Computed values

formula; symmetry; case; method; maximum host-atom displacement Δr_max [Å]
orthorhombic Y4Ga3Al; Pmm2; neutral Y on the Ga site (YGa) (site 3 of 3), supercell of 32 atoms; r²SCAN; 0.212